Simulation summary

Crystal  Case  Method  Remark  Thermodynamic threshold energy at 0 K [eV]
gas-phase electron-impact dissociative ionization e + CuHCl → CuCl⁺ + H + 2e  -  ωB97M-V//ωB97X-D3(BJ)  not checked against measurements  11.51
dissociative attachment of a free electron to NiO₂ (gas phase, products NiO⁻ and O)  -  ωB97M-V//ωB97X-D3(BJ)  not checked against measurements; unsure, as CCSD(T) disagrees; a ground state's spin is unsure  1.63
the gas-phase dissociative ionization e⁻ + CuEt → Cu + C2H5⁺ + 2 e⁻  -  B2GP-PLYP-D3(BJ)//ωB97X-D3(BJ)  not checked against measurements  10.28
gas-phase dissociative electron attachment e⁻ + SiH3(SiMe3) → SiH3⁻ + SiMe3  -  ωB97M-V//ωB97X-D3(BJ)  not checked against measurements  1.96
reaction Ta(OH)₂(g) + e⁻ → Ta(OH)(g) + OH⁺(g) + 2e⁻  -  B2GP-PLYP-D3(BJ)//ωB97X-D3(BJ)  not checked against measurements; a ground state's spin is unsure; spin-contaminated  18.88
the gas-phase dissociative electron attachment e⁻ + SnMe(OH)3 → SnMe(OH)2⁻ + OH  -  B2GP-PLYP-D3(BJ)//ωB97X-D3(BJ)  not checked against measurements  1.61
dissociative attachment of a free electron to ReO₃Cl (gas phase, products ReO₃⁻ and Cl)  -  ωB97M-V//ωB97X-D3(BJ)  not checked against measurements  0.47
gas-phase dissociative electron attachment e⁻ + AsMe2(NHMe) → AsMe2⁻ + NHMe  -  ωB97M-V//ωB97X-D3(BJ)  not checked against measurements  2.01
Br⁻ formation from gaseous WCl₃Br by electron-induced ion-pair dissociation, leaving WCl₃⁺  -  CCSD(T)//ωB97X-D3(BJ)  not checked against measurements; a ground state's spin is unsure  8.12
gas-phase dissociative electron attachment e⁻ + SiEtCl2 → SiEtCl + Cl⁻  -  ωB97M-V//ωB97X-D3(BJ)  not checked against measurements  -0.30
dissociative electron ionisation of an isolated IrO₂H molecule giving neutral Ir(O)H, O⁺ and 2 outgoing electrons  -  ωB97M-V//ωB97X-D3(BJ)  not checked against measurements  19.45
the gas-phase dissociative ionization e⁻ + Rh(MeCp)(CO)2 → Rh(MeCp)(CO)⁺ + CO + 2 e⁻  -  r2SCAN-D4//ωB97X-D3(BJ)  not checked against measurements  9.20
dissociative electron capture by (CF₃)₂C=CH₂ in the gas phase to give (CF₃)₂CCH⁻ and atomic hydrogen  parent molecule: hexafluoroisobutene  B2GP-PLYP-D3(BJ)//ωB97X-D3(BJ)  not checked against measurements  2.49
H⁻ formation from gaseous MoHF₅ by electron-induced ion-pair dissociation, leaving MoF₅⁺  -  ωB97M-V//ωB97X-D3(BJ)  not checked against measurements  10.52
gas-phase dissociative electron attachment e⁻ + SnMeCl2 → SnMeCl⁻ + Cl  -  ωB97M-V//ωB97X-D3(BJ)  not checked against measurements  1.34
the gas-phase dissociative ionization e⁻ + CuCp(NCMe) → CuCp⁺ + MeCN + 2 e⁻  NCMe: acetonitrile  r2SCAN-D4//ωB97X-D3(BJ)  not checked against measurements  9.25